DFT results

slab model of the monoclinic HfO$_{2}$ (100) surface (P21/c, free-standing, 7 cation layers), unpassivated by PBEsol on r2SCAN+rVV10 geometries (remark: not checked against measurements) → surface formation energy (mean of both faces) 2.04 J/m², total energy relative to the bulk m-phase (P21/c) 494.5 meV per cation, absolute vacuum-level difference between the two surfaces 0.19 eV